Calculated properties

- an O vacancy with added H near the interface of SiO2 on 4H-SiC(11-20), 0.6 Å into the amorphous SiO2 from interface 1: r2SCAN (remark: one site in one model; the passivant doesn't stay bonded at the defect; not checked against measurements) binding energy (positive if bound) relative to interstitial H 2.1 Å into the amorphous SiO2 (Fermi level at the VBM of 4H-SiC) 0.47 eV, binding energy (positive if bound) relative to interstitial H 2.1 Å into the amorphous SiO2 (Fermi level at mid-gap of 4H-SiC) -0.30 eV, binding energy (positive if bound) relative to interstitial H 2.1 Å into the amorphous SiO2 (Fermi level at the CBM of 4H-SiC) 0.05 eV